DFT results

According to RPBE ΔSCF on r2SCAN+rVV10 geometries, an N atom (bonded to 2 C and Si, and to Si of the surface) of intact adsorbed SiH3(NMe2) on clean NiSi(010) (Pnma setting, b the shortest axis) (coverage 0.89 per nm²) (remark: not checked against measurements; the thin slab distorts; the surface is metastable, as it has a lower form) has a core-level N 1s binding-energy shift (relative to N bonded to 2 C and Si in gaseous SiH3(NMe2), after adding the adsorbate-free surface's work function) of 0.30 eV.

According to r2SCAN ΔSCF on r2SCAN+rVV10 geometries, an N atom (in C8H24N4Ta; bonded to 2 C and Ta; N-C 1.45 Å, N-Ta 2.05 Å) of the adsorbed product of the step Ta(NMe2)5 → Ta(NMe2)4* + NMe2* on clean surface of InGaZnO4 in the amorphous phase (coverage 0.86 per nm²) (remark: not checked against measurements; one small patch, and a learned potential made the glass; the product may have lower forms) has a N 1s BE shift, ref. N bonded to 2 C and Ta in gaseous Ta(NMe2)5, averaged over 5 such atoms of 0.72 eV, an initial state contribution to the N 1s XPS shift relative to N bonded to 2 C and Ta in Ta(NMe2)5 vapour, mean of 5 such atoms of 1.53 eV and a final-state component of the N 1s XPS shift relative to N with 2 C and Ta neighbors in gaseous pentakis(dimethylamido)tantalum, a mean over 5 such atoms of -0.81 eV.

At the r2SCAN ΔSCF on r2SCAN+rVV10 geometries level, an N atom (in C8H24N4Ta; bonded to 2 C and Ta; accepting an H bond from O; one of 4 alike) of the adsorbed product of the step O-H* + Ta(NMe2)5 → O-Ta(NMe2)4* + HNMe2 on α-cristobalite SiO2(101) surface with 4.9 single silanol groups per nm² (coverage 0.61 per nm²) (remark: not checked against measurements; the product may have lower forms) shows a N 1s BE shift, ref. N bonded to 2 C and Ta in gaseous Ta(NMe2)5, averaged over 5 such atoms of 0.67 eV, an initial state contribution to the N 1s XPS shift relative to N bonded to 2 C and Ta in Ta(NMe2)5 vapour, mean of 5 such atoms of 1.17 eV and a final-state component of the N 1s XPS shift relative to N with 2 C and Ta neighbors in gaseous pentakis(dimethylamido)tantalum, a mean over 5 such atoms of -0.50 eV.

At the PBEsol ΔSCF on HSE06 geometries level, an N atom (bonded to 3 Si at 1.69 to 1.75 Å; 4.0 Å from the defect's centre; 0.4 Å into the amorphous Si4O5N2 from the interface) at a regular Si-Si bond with added 2 H (charge 0; 1.0 Å into the Si from the interface) in a stack of Si(001)–Si4O5N2 interface (remark: atoms' shifts narrowly missed their lab check; one small model of the interface; a bond of the stack has broken) shows an E_B − ⟨E_B⟩ for N 1s (average taken inside the amorphous Si4O5N2 without the defect) of -0.85 eV, an initial-state component of the N 1s binding-energy shift, referenced to the average peak position inside the pristine a-Si4O5N2 of -0.31 eV and a final-state contribution to the N 1s core-level shift relative to the mean line inside defect-free amorphous Si4O5N2 of -0.54 eV.

According to HSE06 ΔSCF on r2SCAN geometries, Y on Al's site next to a vacancy of N in wurtzite AlN (space group P63mc) (charge +3, atom: N with 3 Al at 1.87 to 1.88 Å and 1 Y at 2.14 Å, 2.1 Å from the defect) (remark: such values missed their lab check) has a ΔE_B(N 1s) relative to the perfect crystal of 0.83 eV.

According to r2SCAN ΔSCF on r2SCAN+rVV10 geometries, an N atom (bonded to 2 C and Ta; N-C 1.43 to 1.45 Å, N-Ta 2.04 Å; one of 4 alike) of intact adsorbed Ta(NMe2)5 on pristine C54 TiSi2(001) (coverage 0.64 per nm²) (remark: not checked against measurements; the thin slab distorts; the surface is metastable, as it has a lower form; at best metastable, as a reacted form is lower; the hole is probably overscreened in this small cell) has a core-level N 1s binding-energy shift (relative to N bonded to 2 C and Ta in gaseous Ta(NMe2)5, a mean over 4 such atoms, after adding the adsorbate-free surface's work function) of -0.47 eV and a final-state (screening) part of the N 1s shift (relative to N bonded to 2 C and Ta in gaseous Ta(NMe2)5, a mean over 4 such atoms, after adding the adsorbate-free surface's work function) of -1.45 eV.

According to r2SCAN ΔSCF on r2SCAN+rVV10 geometries, an N atom (in a molecule with no bond to the surface; bonded to 2 C and Si; accepting an H bond from N; one of 3 alike) of intact adsorbed SiH(NMe2)3 on Si3N4(0001) (β phase, NH2: 6.0 nm⁻², NH: 6.0 nm⁻²) (coverage 0.67 per nm²) (remark: not checked against measurements) has a shift in nitrogen 1s binding energy from that of nitrogen bonded to 2 C and Si in tris(dimethylamino)silane vapour of -0.56 eV, an initial-state term of the nitrogen 1s core-level shift (CLS), taking nitrogen bonded to 2 C and Si in an isolated SiH[N(CH₃)₂]₃ molecule as zero of 0.28 eV and a screening part of the nitrogen 1s chemical shift, ref. N bound to 2 C and Si in gaseous 3DMAS of -0.84 eV.

At the r2SCAN ΔSCF on r2SCAN+rVV10 geometries level, an N atom (in a molecule with no bond to the surface; bonded to 2 N; accepting an H bond from O) of intact adsorbed benzotriazole on OH/H-terminated Si(100)-(2×1) (one of each per dimer, all OH on the same side of the dimer row) (coverage 0.85 per nm²) (remark: not checked against measurements; the surface is metastable, as it has a lower form; less sure, as electrons probably drifted into a level that the hole pulls down) shows a core-level N 1s binding-energy shift (relative to N bonded to 2 N in gaseous benzotriazole) of -0.31 eV and a final-state (screening) part of the N 1s shift (relative to N bonded to 2 N in gaseous benzotriazole) of -1.37 eV.

At the LAK ΔSCF on r2SCAN geometries level, an N atom (bonded to 4 Ti at 1.99 to 2.19 Å; 3.6 Å from the defect's centre; in the electrode's outer plane) at interstitial O (2.5 Å into the monoclinic ZrO2(010) from the electrode's outer plane) in a stack of monoclinic ZrO2(010) sandwiched between TiN(001) electrodes with an excess of 5.5 O atoms/nm² (remark: atoms' shifts narrowly missed their lab check; one small model of the interface; includes a wider rearrangement of the stack; atoms move off their sites) shows a N 1s BE shift vs. the same atom without the defect of -0.51 eV.